Relaxed structures from a DFT study of an O vacancy near the interface of HfO2 on Ga-terminated GaAs(001)

They can include metastable forms and reference structures, such as a clean host or a free molecule. Learned potentials proposed many of the starting structures, and made any amorphous part.

A periodic cell (As40Ga48H2Hf38O86, charge +1, net moment 1 μB), relaxed in r2SCAN:
214
Lattice="11.3358 0 0 0 11.3358 0 0.2078 -0.655 27.7449" pbc="T T T"
Ga 8.296 0.347 0.236
Ga 5.532 8.315 0.242
Ga 3.371 10.855 0.178
Ga 5.922 2.653 0.397
Ga 11.097 3.067 0.394
Ga 2.551 5.531 0.454
Ga 0.438 8.144 0.587
Ga 8.705 5.589 0.793
As 7.209 9.765 1.536
As 4.354 1.272 1.635
As 9.946 1.372 1.729
As 4.235 6.873 1.743
As 1.692 9.825 1.751
As 1.379 4.069 1.905
As 7.16 4.134 1.903
As 10.148 7.042 2.019
Ga 0.132 11.244 3.082
Ga 5.807 11.168 3.07
Ga 2.942 2.65 3.162
Ga 5.717 5.581 3.22
Ga 2.93 8.34 3.24
Ga 8.607 8.519 3.187
Ga 8.596 2.715 3.277
Ga 0.121 5.548 3.403
As 1.507 1.277 4.583
As 7.165 1.254 4.593
As 4.326 4.118 4.599
As 7.179 7.021 4.572
As 4.376 9.801 4.568
As 10.058 9.879 4.591
As 9.986 4.123 4.706
As 1.558 6.977 4.725
Ga 8.617 -0.091 6.036
Ga 0.108 2.693 6.047
Ga 5.769 2.707 6.008
Ga 8.552 5.582 6.047
Ga 0.092 8.421 6.048
Ga 5.769 8.405 6.021
Ga 2.931 11.191 6.006
Ga 2.964 5.535 6.087
As 4.349 1.293 7.409
As 1.521 4.112 7.445
As 9.993 6.994 7.433
As 7.184 9.818 7.426
As 10.024 1.307 7.481
As 7.161 4.137 7.471
As 4.374 6.983 7.473
As 1.514 9.812 7.482
Ga 5.765 -0.104 8.843
Ga 2.969 2.719 8.838
Ga 0.079 5.543 8.813
Ga 8.569 8.399 8.847
Ga 0.087 -0.113 8.915
Ga 8.606 2.725 8.898
Ga 5.765 5.571 8.912
Ga 2.931 8.381 8.902
As 1.574 1.326 10.26
As 7.169 1.288 10.296
As 4.337 4.134 10.301
As 10.024 4.177 10.294
As 1.494 6.898 10.256
As 7.177 7.02 10.313
As 4.372 9.828 10.29
As 9.935 9.804 10.285
Ga 0.204 2.783 11.638
Ga 11.347 8.306 11.584
Ga 2.971 -0.074 11.704
Ga 5.771 2.722 11.7
Ga 2.893 5.508 11.745
Ga 8.602 5.611 11.706
Ga 8.484 -0.18 11.783
Ga 5.769 8.445 11.758
As 10.093 1.334 12.906
As 1.499 9.698 12.867
As 7.171 4.215 13.118
As 4.327 6.993 13.074
As 4.381 1.359 13.184
As 9.956 7.004 13.176
As 1.519 4.094 13.262
As 7.06 9.785 13.359
Ga 11.168 10.875 14.082
Ga 8.599 2.631 14.241
Ga 2.758 8.288 14.398
Ga 5.567 5.471 14.489
Ga 0.266 5.812 14.484
Ga 5.994 0.297 14.704
Ga 3.256 2.963 14.655
Ga 8.696 8.486 14.714
O 7.563 1.279 14.91
O 9.818 9.94 14.971
O 1.6 6.986 15.08
O 4.278 4.373 15.326
H 3.287 9.264 15.492
O 0.575 -0.151 15.757
O 9.05 2.958 16.047
O 3.12 1.995 16.185
O 5.929 6.066 16.206
O 11.116 5.409 16.261
O 8.204 7.795 16.404
O 5.832 0.77 16.524
O 10.85 8.085 16.535
O 5.464 9.067 16.79
Hf 7.826 1.446 16.996
Hf 10.48 10.171 16.966
Hf 1.669 0.893 17.053
Hf 1.342 6.97 17.14
O 3.415 7.224 17.137
O 8.763 -0.204 17.221
O 0.756 2.739 17.161
O 3.343 -0.243 17.288
Hf 10.403 3.82 17.277
Hf 4.207 5.234 17.265
Hf 6.403 7.561 17.489
O 2.175 5.119 17.639
O 1.627 8.961 17.78
Hf 3.73 9.21 17.789
Hf 4.562 1.409 17.99
Hf 9.683 7.346 17.959
O 11.377 0.264 18.22
O 4.056 3.475 18.293
O 9.24 5.312 18.304
O 6.562 2.073 18.571
O 9.165 2.304 18.584
O 5.307 6.091 18.722
O 10.275 9.168 18.785
Hf 1.959 3.539 18.87
O 0.169 6.92 18.909
O 2.461 1.53 18.994
O 7.863 7.843 18.954
O 11.241 3.855 19.201
O 4.964 8.508 19.333
O 4.936 0.101 19.426
Hf 0.852 8.983 19.68
Hf 10.582 1.156 19.85
O 2.516 7.344 20.057
O 2.68 10.09 20.058
Hf 7.636 2.18 20.249
Hf 9.632 4.733 20.193
O 8.796 0.477 20.485
Hf 4.491 6.764 20.537
O 2.258 4.597 20.588
O 0.156 10.764 20.7
O 7.707 4.156 20.806
Hf 4.822 10.011 20.789
Hf 7.892 8.066 20.9
O 0.789 1.904 21.049
Hf 2.299 0.459 21.135
O 9.715 2.771 21.109
O 9.273 6.583 21.089
O 5.024 4.755 21.297
O 6.41 6.819 21.362
O 6.711 9.707 21.389
Hf 1.437 6.412 21.495
O 0.429 8.208 21.548
O 11.147 5.103 21.559
O 6.677 1.22 21.748
O 3.537 2.169 21.717
O 9.186 9.46 21.66
O 4.341 8.348 21.959
Hf 8.006 -0.299 22.229
O 4.095 -0.117 22.215
Hf 3.386 4.067 22.224
Hf 6.671 4.958 22.416
O 3.218 6.212 22.431
Hf 11.252 3.136 22.477
Hf 11.026 9.888 22.638
O 1.562 -0.519 22.769
Hf 10.046 6.33 23.083
O 1.64 3.875 23.242
O 9.7 0.125 23.334
Hf 4.761 1.453 23.335
O 7.992 6.255 23.305
O 0.687 6.445 23.542
O 6.401 3.071 23.555
O 9.934 4.269 23.589
O 10.08 8.34 23.721
Hf 4.175 7.637 23.836
O 0.359 1.915 24.003
O 5.585 5.676 24.042
O 3.944 3.427 24.169
O 6.107 8.051 24.437
O 3.092 1.113 24.532
O 2.327 8.306 24.517
O 4.388 9.774 24.474
O 6.221 0.565 24.576
Hf 2.444 10.393 24.665
O 11.499 10.219 24.786
Hf 1.948 2.91 25.087
Hf 10.588 0.721 25.218
O 3.377 6.128 25.224
Hf 7.401 6.573 25.245
Hf 7.201 2.373 25.294
O 9.609 6.355 25.302
Hf 6.189 9.837 25.306
O 9.205 2.209 25.369
Hf 1.438 6.568 25.421
O 7.764 4.416 25.498
Hf 9.868 4.313 25.617
O 0.629 4.579 25.585
Hf 9.957 8.785 25.633
Hf 4.782 4.69 25.667
O 7.96 8.482 26
O 0.572 1.808 26.471
O 9.572 10.667 26.466
O 5.739 2.998 26.567
O 3.124 3.871 26.637
O 11.472 7.906 26.556
O 2.473 10.608 26.586
O 5.885 6.27 26.657
O 7.286 0.873 27.148
O 5.13 9.27 27.118
H 8.283 5.902 27.469
O 1.803 6.288 27.517
O 10.075 3.754 27.596

A periodic cell (As40Ga48H2Hf38O86), relaxed in r2SCAN:
214
Lattice="11.3358 0 0 0 11.3358 0 0.2078 -0.655 27.7449" pbc="T T T"
Ga 8.234 0.317 0.28
Ga 11.058 3.085 0.437
Ga 2.622 5.641 0.514
Ga 0.369 8.151 0.577
Ga 5.125 9.434 0.598
Ga 3.105 10.767 0.597
Ga 5.765 2.755 0.652
Ga 8.637 5.585 0.73
As 4.345 7.068 1.615
As 4.184 1.363 1.802
As 9.884 1.419 1.767
As 7.195 9.967 1.792
As 1.34 4.179 1.907
As 7.103 4.247 2.003
As 10.031 7.076 1.988
As 1.385 9.819 1.977
Ga 5.744 0.036 3.236
Ga 11.29 -0.006 3.221
Ga 5.622 5.733 3.22
Ga 2.91 8.334 3.208
Ga 2.854 2.798 3.259
Ga 8.557 2.795 3.303
Ga 8.556 8.551 3.279
Ga 0.051 5.627 3.395
As 1.434 1.356 4.634
As 7.111 7.083 4.633
As 4.3 9.865 4.584
As 7.133 1.409 4.706
As 4.277 4.249 4.652
As 9.948 4.198 4.733
As 1.506 7.038 4.734
As 9.955 9.934 4.708
Ga 2.878 -0.074 6.02
Ga 5.703 8.493 6.041
Ga 8.532 -0.015 6.113
Ga 0.057 2.766 6.081
Ga 5.714 2.845 6.065
Ga 2.898 5.621 6.12
Ga 8.509 5.648 6.069
Ga 0.068 8.491 6.074
As 4.309 1.368 7.418
As 9.964 7.058 7.446
As 9.982 1.377 7.515
As 1.479 4.176 7.473
As 7.128 4.231 7.522
As 4.325 7.06 7.496
As 1.482 9.881 7.51
As 7.114 9.884 7.469
Ga 2.936 2.783 8.843
Ga 11.382 5.609 8.82
Ga 8.539 8.466 8.843
Ga 5.715 -0.025 8.858
Ga 11.393 -0.043 8.925
Ga 8.571 2.795 8.915
Ga 5.723 5.657 8.932
Ga 2.904 8.455 8.917
As 7.146 1.345 10.295
As 1.558 1.383 10.264
As 4.309 4.192 10.306
As 10.006 4.236 10.295
As 1.477 6.954 10.253
As 7.154 7.094 10.313
As 4.347 9.895 10.3
As 9.914 9.863 10.281
Ga 0.191 2.843 11.625
Ga 11.338 8.365 11.56
Ga 2.959 -0.012 11.703
Ga 5.749 2.771 11.685
Ga 2.869 5.563 11.745
Ga 8.584 5.672 11.676
Ga 5.759 8.519 11.748
Ga 8.471 -0.12 11.767
As 1.495 9.75 12.844
As 10.092 1.383 12.879
As 4.329 7.048 13.049
As 7.171 4.258 13.069
As 9.958 7.051 13.13
As 4.381 1.398 13.176
As 1.502 4.133 13.255
As 7.06 9.852 13.337
Ga 11.194 10.95 14.065
Ga 8.606 2.692 14.197
Ga 5.574 5.497 14.417
Ga 2.744 8.318 14.356
Ga 0.244 5.856 14.455
Ga 3.251 2.995 14.629
Ga 8.726 8.557 14.622
Ga 6.003 0.341 14.699
O 7.561 1.349 14.868
O 9.85 9.996 14.93
O 1.61 7 15.022
O 4.28 4.413 15.265
H 3.244 9.329 15.451
O 0.628 -0.104 15.731
O 9.096 3.008 15.981
O 5.993 6.045 16.128
O 3.181 2.024 16.159
O 11.127 5.473 16.249
O 8.255 7.781 16.267
O 10.913 8.133 16.446
O 5.889 0.769 16.523
O 5.512 9.056 16.608
Hf 7.895 1.478 16.944
Hf 10.537 10.188 16.929
Hf 1.729 0.936 17.046
O 3.447 7.213 16.992
O 0.804 2.754 17.116
Hf 1.382 6.958 17.088
O 8.821 -0.183 17.169
Hf 10.461 3.812 17.25
Hf 4.257 5.25 17.205
O 3.419 -0.203 17.298
Hf 6.468 7.576 17.349
O 2.235 5.136 17.639
Hf 3.765 9.21 17.589
O 1.677 8.942 17.723
Hf 9.736 7.323 17.813
Hf 4.631 1.473 17.984
O 11.459 0.233 18.199
O 9.265 5.316 18.244
O 4.135 3.518 18.268
O 6.661 2.12 18.502
O 9.298 2.324 18.475
O 5.355 6.2 18.604
O 10.308 9.142 18.728
O 0.174 6.908 18.828
O 7.935 7.863 18.8
Hf 2.04 3.587 18.925
O 2.503 1.582 18.971
O 11.328 3.931 19.163
O 4.94 8.615 19.183
O 4.989 0.305 19.516
Hf 0.906 8.957 19.631
Hf 10.647 1.148 19.805
O 2.493 7.305 19.978
O 2.713 10.093 20
Hf 9.678 4.766 20.134
Hf 7.75 2.187 20.197
O 8.89 0.475 20.357
Hf 4.448 6.865 20.399
O 7.731 4.192 20.666
O 2.309 4.536 20.673
Hf 8.024 8.233 20.721
Hf 4.885 10.063 20.681
O 0.257 10.736 20.679
O 0.829 1.864 21.047
O 9.788 2.82 20.996
O 4.976 4.928 21.018
Hf 2.284 0.372 21.141
O 9.13 6.546 21.147
O 6.439 7.057 21.204
O 6.817 9.837 21.186
O 11.131 5.148 21.526
Hf 1.456 6.345 21.491
O 0.483 8.163 21.489
O 9.292 9.483 21.608
O 6.958 1.414 21.812
O 3.553 2.183 21.875
O 4.346 8.404 21.86
Hf 6.72 5.278 22.024
O 4.08 -0.188 22.151
Hf 8.107 -0.227 22.249
Hf 11.389 3.186 22.399
Hf 3.648 4.128 22.397
O 3.25 6.259 22.377
Hf 11.101 9.828 22.619
O 1.621 10.721 22.811
Hf 9.995 6.261 23.13
O 9.945 0.157 23.197
O 1.749 3.912 23.228
O 7.915 6.142 23.407
Hf 4.369 1.228 23.536
O 9.936 4.171 23.479
O 0.662 6.39 23.528
O 5.488 4.728 23.563
Hf 4.005 7.703 23.738
O 10.088 8.287 23.717
O 0.279 2.058 24.049
O 7.549 10.4 24.006
O 3.83 3.118 24.303
O 5.879 7.532 24.44
O 6.092 1.324 24.466
O 4.352 9.71 24.475
O 2.211 8.229 24.558
O 2.796 0.932 24.733
O 11.497 10.151 24.839
Hf 2.345 10.243 24.895
O 3.362 6.018 25.011
Hf 6.332 9.387 25.114
Hf 10.609 0.669 25.165
Hf 1.885 2.899 25.153
O 9.67 6.085 25.272
O 9.19 2.025 25.388
Hf 7.459 6.275 25.398
Hf 1.423 6.458 25.421
Hf 9.927 4.061 25.506
O 7.808 4.162 25.494
O 0.63 4.512 25.591
Hf 4.707 4.537 25.629
Hf 9.932 8.775 25.621
Hf 7.21 2.21 25.756
O 8.016 8.196 25.855
O 0.511 1.781 26.507
O 5.856 5.851 26.461
O 11.39 7.831 26.537
O 9.496 10.631 26.469
O 3.045 3.915 26.684
O 5.631 3.004 26.773
O 2.444 10.383 26.785
O 6.045 9.819 26.946
H 8.184 5.909 27.418
O 7.347 1.091 27.457
O 1.803 6.343 27.511
O 10.006 3.734 27.572

A periodic cell (As40Ga48H2Hf38O86, charge +2), relaxed in r2SCAN:
214
Lattice="11.3358 0 0 0 11.3358 0 0.2078 -0.655 27.7449" pbc="T T T"
Ga 5.956 2.411 0.081
Ga 5.473 8.223 0.247
Ga 3.22 10.847 0.242
Ga 8.273 0.071 0.291
Ga 2.647 5.424 0.387
Ga 11.072 2.936 0.453
Ga 0.473 8.044 0.561
Ga 8.732 5.37 0.8
As 4.365 1.234 1.572
As 7.177 9.586 1.579
As 9.88 1.254 1.741
As 4.244 6.765 1.741
As 7.104 3.92 1.762
As 1.411 3.994 1.846
As 1.642 9.731 1.783
As 10.116 6.952 1.937
Ga 5.782 11.104 3.042
Ga 2.951 2.581 3.136
Ga 0.087 11.162 3.108
Ga 5.737 5.43 3.162
Ga 2.927 8.254 3.242
Ga 8.595 8.375 3.211
Ga 8.55 2.625 3.269
Ga 0.118 5.474 3.342
As 4.366 9.734 4.547
As 1.498 1.215 4.555
As 7.132 1.174 4.589
As 4.318 4.044 4.582
As 7.165 6.886 4.553
As 10.021 9.789 4.591
As 9.973 4.056 4.655
As 1.53 6.902 4.7
Ga 0.097 2.641 6.023
Ga 5.752 2.644 6.012
Ga 8.559 5.501 6.046
Ga 5.763 8.326 5.996
Ga 0.08 8.357 6.048
Ga 2.916 11.134 5.995
Ga 8.593 11.178 6.042
Ga 2.953 5.477 6.072
As 4.323 1.243 7.403
As 1.502 4.066 7.432
As 9.976 6.941 7.427
As 7.158 9.754 7.418
As 10.007 1.265 7.463
As 7.151 4.082 7.465
As 4.356 6.936 7.459
As 1.495 9.768 7.47
Ga 5.745 -0.143 8.841
Ga 2.953 2.682 8.838
Ga 0.071 5.509 8.813
Ga 8.56 8.359 8.848
Ga 0.076 -0.138 8.911
Ga 8.598 2.687 8.904
Ga 5.762 5.536 8.908
Ga 2.922 8.351 8.898
As 1.476 6.883 10.249
As 1.553 1.309 10.27
As 7.147 1.263 10.291
As 4.328 4.105 10.292
As 10.01 4.158 10.298
As 7.167 6.994 10.317
As 4.344 9.815 10.294
As 9.914 9.793 10.276
Ga 11.337 8.313 11.578
Ga 2.951 -0.078 11.73
Ga 5.765 2.712 11.715
Ga 0.188 2.779 11.654
Ga 2.886 5.496 11.726
Ga 8.6 5.601 11.729
Ga 5.763 8.446 11.749
Ga 8.467 -0.182 11.787
As 10.063 1.344 12.924
As 1.46 9.71 12.891
As 4.311 6.995 13.037
As 7.172 4.202 13.147
As 4.375 1.365 13.215
As 9.95 7.034 13.184
As 1.516 4.106 13.262
As 7.034 9.805 13.364
Ga 11.124 10.89 14.116
Ga 8.59 2.621 14.313
Ga 2.789 8.326 14.382
Ga 5.567 5.512 14.468
Ga 0.298 5.865 14.466
Ga 3.256 2.995 14.673
Ga 8.681 8.535 14.717
Ga 6.006 0.34 14.752
O 7.582 1.28 15.026
O 9.736 10.03 15.031
O 1.627 7.033 15.089
O 4.273 4.424 15.318
H 3.365 9.302 15.44
O 0.498 -0.073 15.794
O 9.031 2.99 16.126
O 3.111 2.076 16.233
O 11.115 5.493 16.234
O 5.894 6.178 16.168
O 8.188 7.853 16.41
O 5.789 0.889 16.561
O 10.856 8.209 16.553
O 5.465 9.187 16.853
Hf 10.399 10.297 17.02
Hf 1.594 0.99 17.062
Hf 7.76 1.537 17.142
O 0.779 2.861 17.098
Hf 1.365 7.088 17.139
O 3.25 -0.162 17.201
Hf 10.421 3.918 17.239
Hf 4.182 5.323 17.226
O 3.436 7.333 17.186
O 8.673 -0.12 17.357
Hf 6.379 7.641 17.494
O 2.162 5.224 17.668
O 1.64 9.042 17.829
Hf 9.67 7.428 17.933
Hf 3.747 9.386 17.879
Hf 4.493 1.444 17.99
O 11.265 0.46 18.253
O 4.036 3.55 18.283
O 9.307 5.397 18.257
O 9.036 2.424 18.736
O 5.329 6.103 18.683
O 6.444 2.06 18.762
O 10.251 9.251 18.811
Hf 1.99 3.608 18.858
O 0.159 7.001 18.905
O 2.429 1.582 19.012
O 7.863 7.929 18.962
O 4.825 -0.16 19.198
O 11.244 3.817 19.194
O 4.971 8.504 19.384
Hf 0.801 8.998 19.691
Hf 10.482 1.357 19.91
O 2.521 7.31 20.056
O 2.609 10.085 20.077
Hf 9.695 4.828 20.151
Hf 7.463 2.388 20.468
O 7.731 4.44 20.502
Hf 4.502 6.743 20.459
O 8.694 0.746 20.729
O 2.302 4.513 20.663
O 11.444 10.842 20.711
Hf 4.826 10.014 20.802
Hf 7.934 8.135 20.915
Hf 2.154 0.429 21.15
O 0.726 1.964 21.13
O 9.347 6.675 21.063
O 9.745 2.996 21.225
O 6.402 6.898 21.23
O 5.114 4.71 21.264
Hf 1.526 6.446 21.535
O 6.252 1.058 21.625
O 11.224 5.217 21.594
O 0.436 8.245 21.598
O 6.66 9.683 21.581
O 9.12 9.608 21.678
O 3.49 2.008 21.796
O 4.308 8.325 21.936
Hf 3.535 3.926 22.228
Hf 6.82 5.124 22.236
O 3.855 -0.345 22.272
Hf 7.846 -0.168 22.287
O 3.305 6.113 22.402
Hf 11.334 3.298 22.515
Hf 10.953 9.974 22.631
O 7.341 3.17 22.724
O 1.424 -0.394 22.86
Hf 10.105 6.463 23.069
O 8.017 6.619 23.166
Hf 4.705 1.086 23.358
O 1.859 3.83 23.419
O 9.56 0.089 23.475
O 0.77 6.576 23.606
O 10.003 4.474 23.678
Hf 4.238 7.495 23.738
O 10.09 8.434 23.73
O 4.832 3.262 23.901
O 5.667 5.845 23.931
O 6.764 0.588 24.138
O 11.498 2.055 24.069
O 2.909 1.326 24.532
O 5.916 8.366 24.527
O 2.689 8.463 24.585
Hf 7.296 2.614 24.654
Hf 2.423 10.499 24.712
O 4.555 -0.558 24.78
O 11.485 10.265 24.841
O 7.575 4.601 25.133
O 3.446 5.976 25.112
Hf 7.335 6.829 25.074
Hf 10.454 0.743 25.234
Hf 1.784 2.834 25.247
O 9.497 6.529 25.324
O 9.098 2.335 25.397
Hf 1.536 6.478 25.45
Hf 4.981 4.636 25.551
Hf 9.763 4.481 25.708
O 0.541 4.671 25.685
Hf 10.05 8.803 25.654
Hf 6.136 10.04 25.702
O 7.957 8.701 25.878
O 5.96 2.785 26.272
O 0.529 1.73 26.505
O 3.273 3.805 26.506
O 0.241 7.848 26.513
O 5.96 6.283 26.584
O 2.357 10.645 26.628
O 9.632 10.654 26.55
O 6.987 0.16 27.088
H 8.46 5.434 27.2
O 4.975 9.189 27.169
O 1.931 6.247 27.52
O 10.14 3.631 27.576

A periodic cell (As40Ga48H2Hf38O86, charge +1, net moment 1 μB), relaxed in r2SCAN:
214
Lattice="11.3358 0 0 0 11.3358 0 0.2078 -0.655 27.7449" pbc="T T T"
Ga 8.164 0.344 0.196
Ga 6.037 2.326 0.203
Ga 3.302 10.82 0.231
Ga 5.552 8.259 0.29
Ga 11.187 2.938 0.422
Ga 2.593 5.488 0.458
Ga 0.447 8.084 0.604
Ga 8.796 5.401 0.833
As 7.241 9.681 1.539
As 4.384 1.21 1.618
As 9.971 1.254 1.702
As 7.132 3.984 1.788
As 4.258 6.813 1.755
As 1.689 9.751 1.788
As 1.436 4.011 1.907
As 10.146 6.974 2.012
Ga 5.828 11.097 3.052
Ga 0.161 11.219 3.099
Ga 2.99 2.599 3.167
Ga 8.617 2.636 3.208
Ga 5.777 5.497 3.172
Ga 8.609 8.442 3.203
Ga 2.957 8.278 3.256
Ga 0.142 5.483 3.394
As 1.549 1.234 4.6
As 7.188 1.2 4.565
As 4.37 4.075 4.588
As 7.195 6.945 4.578
As 4.397 9.752 4.571
As 10.075 9.827 4.581
As 9.987 4.057 4.673
As 1.567 6.921 4.723
Ga 8.631 -0.137 6.021
Ga 0.123 2.653 6.033
Ga 5.802 2.656 5.993
Ga 8.58 5.52 6.042
Ga 0.102 8.379 6.043
Ga 5.788 8.353 6.017
Ga 2.962 11.149 6.016
Ga 2.99 5.486 6.076
As 4.375 1.26 7.409
As 1.53 4.079 7.438
As 10.005 6.952 7.429
As 7.195 9.782 7.421
As 10.032 1.273 7.471
As 7.178 4.094 7.47
As 4.383 6.948 7.471
As 1.524 9.776 7.478
Ga 5.782 -0.131 8.845
Ga 2.984 2.69 8.827
Ga 0.096 5.517 8.812
Ga 8.582 8.367 8.838
Ga 0.096 -0.139 8.905
Ga 8.621 2.692 8.9
Ga 5.781 5.54 8.903
Ga 2.939 8.352 8.9
As 1.578 1.309 10.253
As 7.174 1.27 10.303
As 4.34 4.118 10.293
As 10.032 4.16 10.297
As 1.496 6.883 10.261
As 7.185 6.998 10.309
As 4.372 9.812 10.289
As 9.941 9.784 10.278
Ga 0.216 2.773 11.636
Ga 11.349 8.298 11.589
Ga 2.966 -0.086 11.702
Ga 5.774 2.72 11.697
Ga 2.899 5.496 11.74
Ga 8.611 5.601 11.713
Ga 5.771 8.428 11.746
Ga 8.491 -0.197 11.775
As 10.094 1.329 12.897
As 1.489 9.697 12.882
As 7.167 4.218 13.128
As 4.325 6.987 13.069
As 4.366 1.37 13.175
As 9.953 7.008 13.191
As 1.517 4.101 13.268
As 7.059 9.772 13.348
Ga 11.144 10.87 14.089
Ga 8.607 2.633 14.232
Ga 2.769 8.295 14.4
Ga 5.57 5.493 14.505
Ga 0.274 5.83 14.498
Ga 5.994 0.303 14.653
Ga 3.26 2.99 14.656
Ga 8.681 8.49 14.734
O 7.576 1.267 14.89
O 9.785 9.958 14.992
O 1.605 7.005 15.108
O 4.28 4.398 15.343
H 3.32 9.265 15.482
O 0.513 -0.105 15.771
O 9.034 2.973 16.049
O 3.096 2.052 16.204
O 5.905 6.121 16.22
O 11.09 5.449 16.268
O 8.185 7.827 16.439
O 5.79 0.818 16.458
O 10.838 8.138 16.569
O 5.458 9.126 16.828
Hf 1.598 0.96 17.05
Hf 7.78 1.466 16.968
Hf 10.434 10.222 16.987
O 0.738 2.817 17.147
O 3.255 -0.196 17.187
O 8.703 -0.18 17.241
Hf 1.343 7.037 17.163
O 3.415 7.29 17.197
Hf 10.371 3.873 17.274
Hf 4.184 5.282 17.274
Hf 6.371 7.604 17.527
O 2.153 5.177 17.667
O 1.623 9.013 17.817
Hf 3.736 9.328 17.83
Hf 4.501 1.419 17.911
Hf 9.66 7.397 17.985
O 11.306 0.354 18.23
O 4.02 3.507 18.292
O 9.233 5.36 18.318
O 6.484 2.085 18.527
O 9.1 2.349 18.596
O 5.296 6.095 18.741
O 10.254 9.222 18.813
Hf 1.95 3.583 18.881
O 0.151 6.967 18.931
O 2.427 1.557 18.985
O 7.841 7.905 18.993
O 4.886 -0.099 19.183
O 11.207 3.851 19.213
O 4.956 8.497 19.361
Hf 0.823 9.014 19.701
Hf 10.547 1.255 19.876
O 2.486 7.394 20.1
O 2.634 10.127 20.067
Hf 7.577 2.284 20.172
Hf 9.643 4.8 20.212
O 8.751 0.602 20.549
Hf 4.463 6.793 20.537
O 2.237 4.648 20.604
O 7.69 4.248 20.748
O 11.458 10.836 20.718
Hf 4.807 10.03 20.762
Hf 7.883 8.121 20.944
O 0.761 1.97 21.075
O 9.285 6.657 21.093
Hf 2.212 0.468 21.156
O 9.692 2.867 21.159
O 5.01 4.789 21.294
O 6.378 6.874 21.361
O 6.486 1.266 21.524
Hf 1.43 6.473 21.544
O 6.662 9.759 21.484
O 11.144 5.159 21.604
O 0.387 8.261 21.584
O 3.528 2.195 21.703
O 9.103 9.571 21.713
O 4.313 8.397 21.971
O 4.03 -0.107 22.155
Hf 7.885 -0.141 22.229
Hf 3.375 4.104 22.229
Hf 6.67 5.022 22.378
Hf 11.228 3.196 22.533
O 3.221 6.244 22.462
Hf 10.952 9.95 22.658
O 1.519 -0.49 22.8
Hf 10.05 6.38 23.122
Hf 4.782 1.445 23.19
O 1.65 3.895 23.278
O 7.991 6.34 23.255
O 9.588 0.148 23.423
O 6.431 3.064 23.387
O 0.691 6.514 23.59
O 9.95 4.333 23.68
O 10.035 8.399 23.736
Hf 4.207 7.688 23.847
O 6.564 0.375 24.046
O 0.345 1.924 24.012
O 5.617 5.741 24.035
O 4.006 3.459 24.133
O 6.127 8.171 24.438
O 3.144 1.143 24.498
O 4.409 9.909 24.548
O 2.393 8.339 24.561
Hf 2.446 10.433 24.692
O 11.482 10.232 24.798
Hf 7.259 2.388 25.084
Hf 1.968 2.897 25.098
O 3.447 6.131 25.242
Hf 7.382 6.668 25.18
Hf 10.585 0.739 25.265
O 7.711 4.408 25.344
O 9.56 6.439 25.304
O 9.217 2.243 25.468
Hf 1.498 6.551 25.453
Hf 6.139 9.918 25.517
O 0.621 4.604 25.619
Hf 4.849 4.668 25.643
Hf 9.831 4.393 25.735
Hf 10.005 8.811 25.668
O 7.963 8.599 25.946
O 5.812 2.803 26.404
O 0.664 1.764 26.46
O 9.609 10.682 26.506
O 3.194 3.859 26.616
O 11.51 7.877 26.565
O 2.454 10.63 26.611
O 6.926 0.295 26.651
O 5.982 6.255 26.663
O 5.06 9.193 27.151
H 8.579 5.531 27.259
O 1.846 6.258 27.535
O 10.21 3.64 27.624
